DFT results

## alpha-Al2O3 [R-3c], Y on Al's site next to a vacancy of O, charge +1, spin 1/2, about C1 symmetry, nucleus: O with 4 Al at 1.88 to 2.09 Å, 1.94 Å from the atom with the most spin
hybrid DFT (HSE06) results
p-projected spin magnetization within the atom's PAW sphere: 0.018 electrons

## free-standing TiO$_2$(110) thin film (rutile, P42/mnm, 4 cation layers), 2×1 (38 Å²), 1×[O ⟶ 2 Cl] on each face
r²SCAN+rVV10 results
remark: not checked against measurements
average bond length d$_{avg}$ of surface O coordinated to 3 metal atoms: 1.97 angstrom
average Bader charge of 3-fold coordinated surface O: -1.20 e

## the gas-phase abstraction RuCl4 + CH3 → RuCl3 + CH3Cl
r²SCAN-D4//ωB97X-D3(BJ) results
remark: the same calculation in ωB97M-V missed its lab check on transition metals' reaction enthalpies; a ground state's spin is unsure
enthalpy change from reactants to products at 298 K: -83.6 kJ/mol

## gas-phase dissociative electron attachment e⁻ + Mg(OH)(hfac) → Mg(OH) + hfac⁻, hfac: hexafluoroacetylacetonato
B2GP-PLYP-D3(BJ)//ωB97X-D3(BJ) results
remark: not checked against measurements
thermochemical onset at 0 K: 1.35 eV

## an S vacancy with added F near the interface of amorphous HfO2 on monolayer WS2, 1.5 Å into the monolayer WS2 from interface 1
HSE06+D3(BJ) results
remark: one site in one model; its depth differs with its charge
total spin magnetization in charge state -3: 0.00 μ_B
F–Hf bond length, the shortest bond of the F atom, in charge state -3: 1.925 angstrom
intrinsic atomic orbital (IAO) partial charge of F in charge state -3: -0.52 e

## amorphous InGaZnO_x (In/Ga/Zn molar ratio 1/4/1), O atom (bonded to 3 Ga at 1.82 to 1.99 Å), no defects, quench #7
r²SCAN with semicore states results
remark: such values missed their lab check; a learned potential made the glass
¹⁷O quadrupolar coupling constant C_Q: 3.95 MHz

## zinc-blende InP, Be substituting for In complexed with Se substituting for P, charge 0, C3v symmetry, atom: the defect's Be, with 3 P and 1 Se as neighbours
DFT (r2SCAN) results
Einstein wavenumber ν̃_E in the stiffest direction with the remaining atoms held fixed: 451 cm⁻¹
Einstein wavenumber along the intermediate principal axis (all other atoms fixed): 451 cm⁻¹
lowest vibrational wavenumber from the single-atom partial Hessian (all other atoms frozen): 296 cm⁻¹

## bixbyite In$_2$O$_3$ [#206], Mg substituting for In complexed with Si substituting for In, charge +1, spin 1/2, on the In site with 6 O at a mean 2.18 Å and the In site with 6 O at a mean 2.19 Å, about C1 symmetry, nucleus: O with 4 In at 2.13 to 2.23 Å, 2.67 Å from the atom with the most spin
r²SCAN on HSE06 geometries results
remark: a lower, rearranged state exists; in a test radical the isotropic part was over 25% off the all-electron value
¹⁷O isotropic hyperfine coupling constant: -7.11 MHz
anisotropic ¹⁷O hyperfine coupling constant b (A∥ = a + 2b): -10.1 MHz

## α-cristobalite SiO2(101) with 4.9 single silanols per nm², band of the O-H stretch of weakly hydrogen-bonded OH bonded to Si (the lower in wavenumber of 2 such; one mode per cell) at the reacting site before the step O-HfI3* + H → O-HfI2* + HI (earlier: HfI4 binds at O-H and loses I as HI), 1.6 nm² cell
rev-vdW-DF2 results
remark: such values missed their lab check in r2SCAN+rVV10
harmonic normal-mode frequency: 3459 cm⁻¹

## alpha-MoO$_3$ [#62], interstitial Ar atom
DD-RSH-CAM results
remark: a lower state may be missing; the carriers may be the host's own; this method missed its lab check
ε(0/+2) − E$_v$: 2.50 eV
E$_c$ − ε(0/+2): 2.15 eV

## argutite (GeO$_2$), Zn substituting for Ge, charge 0, spin 1, about Cs symmetry, nucleus: O with 2 Ge at 1.82 to 1.87 Å and 1 Zn at 1.94 Å, 2.52 Å from the atom with the most spin
PBEsol on HSE06 geometries results
remark: another electronic state than HSE06's
¹⁷O isotropic hyperfine coupling constant: -11.5 MHz
anisotropic ¹⁷O hyperfine coupling constant b (A∥ = a + 2b): -8.10 MHz
quadrupolar coupling constant χ of oxygen-17: 7.49 MHz
net spin within the atom's Voronoi cell: 0.144 electrons

## (111)-stacked superlattice of SrO and BaO, both in the sodium chloride structure, alternating 2 and 2 cation layers, zero stress, space group R$\bar{3}$m, pseudocubic axes with a ≤ b ≤ c
DFT (LDA) results
remark: the same calculation in PBEsol on the r2SCAN+rVV10 structure missed its lab check
ion-clamped dielectric constant in the a direction: 4.13
b-axis optical permittivity: 4.13
optical dielectric constant along the c axis: 4.13

## N on O's site with added H near the interface of amorphous Al2O3 on bixbyite In2O3(001), 7.2 Å into the bixbyite In2O3 from interface 1
DFT (r2SCAN) results
remark: one site in one model; a metastable level in HSE06; the passivant doesn't stay bonded at the defect; a nearby site is lower; a lower state of another sort isn't counted; includes a wider rearrangement of the stack; an unsure charge correction; its depth differs with its charge; the same calculation in HSE06 missed its lab check
+5/+4 transition level above the VBM of bixbyite In$_2$O$_3$: 1.51 eV

## outward O transport at the C49-TiSi$_2$(021) surface terminated by Si, axes a < c < b, the most weakly bound atom of an adsorbed layer of 4.9 O atoms/nm² (4 per cell), with the others left on the surface, from its most stable site up to 2.37 Å deep to that on the surface
rev-vdW-DF2 results
remark: not checked against measurements; the real surface would probably be partly covered by its own adatoms
overall activation energy (no ZPE): 0.23 eV
barrier zero-point correction ΔZPE: -0.02 eV
pre-exponential factor at 300 °C: 7.3e+12 s⁻¹

## In-Zn-O in the amorphous phase (In:Zn at. ratio 5:1), O atom (neighbours Zn at 2.01 Å (which has 3 O), In at 2.05 Å (6 O), Zn at 2.09 Å (4 O), In at 2.18 Å (6 O); 2.76 Å from the defect) at an O vacancy (charge 0; the missing O was bonded to 1 In and 2 Zn; nearest metals Zn at 1.6 Å, Zn at 1.6 Å, In at 1.8 Å, In at 3.1 Å and In at 3.6 Å)
DFT (r2SCAN) results
remark: such values missed their lab check; a learned potential made the glass
¹⁷O quadrupolar coupling constant C_Q: 2.97 MHz
electric field gradient asymmetry parameter: 0.80

## protonolysis reaction RhHCl$_2$(g) + H$_2$(g) → RhH$_2$Cl(g) + HCl(g)
r²SCAN-D4//ωB97X-D3(BJ) results
remark: the same calculation in ωB97M-V missed its lab check on transition metals' reaction enthalpies
enthalpy change from reactants to products at 298 K: 43.4 kJ/mol

## gas-phase ligand exchange Ti(N(CH3)2)3Cp + Zn(C2H5)2 → Ti(N(CH3)2)2(C2H5)Cp + Zn(N(CH3)2)(C2H5)
r²SCAN-D4//ωB97X-D3(BJ) results
remark: not checked against measurements
enthalpy change from reactants to products at 298 K: 59.5 kJ/mol

## Pt on Si's site with added H near the interface of SiO2 on Si(001), 3.6 Å into the Si from interface 1
HISS results
remark: one site in one model; not checked against measurements
hydrogen binding energy referenced to the free atom for a Fermi level at the silicon conduction band edge (positive when bound): 2.61 eV

## reaction Ni(tmeda)Cl2* → Ni(tmeda)Cl* + Cl* on Ni/Si-terminated NiSi(111) precovered with 5.2 Cl per nm², 1.54 nm² cell, tmeda: tetramethylethylenediamine
RPBE//rev-vdW-DF2 results
remark: the layer rearranges into a higher form than its reference, and a lower one may exist; the search may have missed a lower arrangement of the layer; any barrier to entering the layer is left out; may be bound too weakly, as this method favours another spin
apparent activation barrier, referenced to the gas-phase reactant: 1.08 eV

## monoclinic HfO$_2$, Nb substituting for Hf complexed with an O interstitial, charge -2, spin 1/2, about C1 symmetry, nucleus: O with 1 Nb at 2.03 Å, 3 Hf at 2.11 to 2.82 Å and 1 O at 2.31 Å, 2.03 Å from the atom with the most spin
r²SCAN on HSE06 geometries results
quadrupolar coupling constant χ of oxygen-17: -2.04 MHz
net spin within the atom's Voronoi cell: 0.023 electrons

## amorphous InGaZnO_x (In/Ga/Zn molar ratio 1/1/4), O atom (bonded to 1 In, 1 Ga and 1 Zn; 3.62 Å from the defect) at an O vacancy holding one H (charge -1; as H on metal; the missing O was bonded to 1 In and 2 Zn; nearest metals Zn at 1.6 Å, Zn at 1.8 Å, In at 1.8 Å, In at 2.8 Å and Zn at 2.8 Å)
DFT (r2SCAN) results
remark: not checked against measurements; a learned potential made the glass; metals trap two of the electrons, and in HSE06 such forms are almost never as stable as charge +1; without the cell's charged background, about 0.2 eV higher per unit of positive charge; with the core hole its sign may differ
initial-state O 1s core-level binding energy shift relative to the O average in the defect-free film: -0.45 eV
initial-state ΔBE(O 1s) vs. the same atom without the defect: -0.23 eV

## amorphous Ga-Zn oxide (Ga:Zn = 5:1), O atom (neighbours Ga at 1.86 Å (which has 5 O), Ga at 1.87 Å (5 O), Ga at 2.06 Å (5 O), Zn at 2.43 Å (5 O)), defect-free, quenched sample 5, 1 eV broadening, energy scale calibrated to ZnO's measured peak
r²SCAN with a full core hole results
remark: not checked against measurements; a learned potential made the glass
oxygen K-edge photoabsorption cross section at peak 1 of 2: 1.15 Mb
O K-edge XANES peak height (absolute cross section, 2nd of 2 peaks): 0.66 Mb

## C dangling bond (backed by three C, a C on a Si site of the top layer) with added SH near the interface of SiO2 on the polar faces of 4H-SiC (model 4), 1.1 Å inside 4H-SiC from interface 1, SiO$_2$/4H-SiC on the (0001) Si face
HISS results
remark: one site in one model; shallow levels aren't counted; a lower structure may be missing; the passivant also bonds to other atoms; its rebonding leaves an atom further out short of a bond; its depth differs with its charge
lowest-formation-energy charge state with the Fermi level at the valence band edge of 4H-SiC: 2 e
equilibrium defect charge with E$_F$ aligned to the bottom of the conduction band of 4H-SiC: 0.00 e

## zircon-type ZrSiO$_4$, P substituting for Si complexed with P substituting for Si, charge +1, spin 1/2, about Cs symmetry, nucleus: P with 4 O at 1.53 to 1.55 Å, part of the defect, 3.02 Å from the atom with the most spin
PBEsol on HSE06 geometries results
remark: this charge is never the stable one
net spin within the atom's Voronoi cell: 0.002 electrons

## ZB GaAs, Sn substituting for Ga complexed with a missing Ga atom, total magnetic moment 1 μB for q = -1 and 0 μB for q = -2
HISS results
remark: such values missed their lab check
vertical luminescence energy for conduction-band electron capture, initial defect charge -1: 0.66 eV
Franck-Condon photoionization energy for electron release from charge -2: 1.25 eV
E$_{em}$ for hole capture at q = -2 (vertical, if radiative): 0.47 eV
vertical excitation energy from the VBM to the defect level, initial charge state -1: 1.05 eV

## cuprite (Cu$_2$O), Ir substituting for Cu
DFT (r2SCAN) results
remark: the spin is unsure
unpaired electron count at charge +2: 2
unpaired electron count at charge 0: 2
unpaired electron count at charge -1: 1
m$_{loc}$(Ir), q = +2, PAW-sphere projection: 0.93 μ_B
m$_{loc}$(Ir), q = 0, PAW-sphere projection: 0.91 μ_B
m$_{loc}$(Ir), q = -1, PAW-sphere projection: 0.32 μ_B

## parallel bilayer GaSe sliding from the AbbA BccB to the AbbA CaaC configuration, P$_⊥$ = 1 GPa, sites bottom → top, anions uppercase
r²SCAN+rVV10 results
remark: not checked against measurements
monolayer 2D elastic constant C12: 20.4 N/m

## pristine (100) facet of TiN, one impact of a neutral 50 eV Ar atom, incident at 75° from the normal, on a line that passes 1.63 Å from N at the top and 1.45 Å from Ti 0.2 Å below the top, slab at 0 K, depths below the host's highest atom, negative above it
r²SCAN molecular dynamics results
remark: one trajectory, not a mean
distance between the projectile and the closest atom at time 152 fs: 4.42 angstrom

## the reaction Al(CH3CH(CH2)CH3)2(EtCp)* → Al(CH3CH(CH2)CH3)2* + (EtCp)* on Al/Ru-terminated RuAl(110)
RPBE//rev-vdW-DF2 results
remark: an adsorbate's ring lies on the surface, and has nearly left its metal
barrier height from the adsorbed reactant to the transition state: 0.06 eV

## 4H-SiC, Sc substituting for Si complexed with an interstitial F atom, 4H, q = +1, Cs symmetry
RPBE at r²SCAN's lattice results
bond length r(F–C) in the defect centre: 1.472 angstrom

## h-BN [#194], N-on-B antisite defect complexed with a missing B atom, at the measured lattice, charge 0, spin 1/2, about Cs symmetry, nucleus: N with 2 B at 1.39 Å, with the most spin
r²SCAN on HSE06 geometries results
¹⁴N nuclear quadrupole coupling constant: 1.14 MHz
net spin within the atom's Voronoi cell: 0.494 electrons

## cubic Y$_2$O$_3$ [#206], Al substituting for Y complexed with Si substituting for Y, charge 0, spin 1/2, on the Y site with 6 O at a mean 2.28 Å and the Y site with 6 O at a mean 2.28 Å, about C1 symmetry, nucleus: O with 1 Si at 1.66 Å and 3 Y at 2.47 to 2.79 Å, 2.72 Å from the atom with the most spin
DD-PBE0 on HSE06 geometries results
remark: this charge is never the stable one
¹⁷O isotropic hyperfine coupling constant: -35.9 MHz
anisotropic ¹⁷O hyperfine coupling constant b (A∥ = a + 2b): -2.02 MHz
quadrupolar coupling constant χ of oxygen-17: -4.00 MHz
net spin within the atom's Voronoi cell: 0.052 electrons